Computed values

With optB88-vdW//rev-vdW-DF2, we obtain for CHCCHCCCHCO* on Ru(101̄1) (remark: the same calculation in rev-vdW-DF2 missed its lab check) a formation energy (against CH4(g), H2O(g) and H2(g)) of 6.39 eV.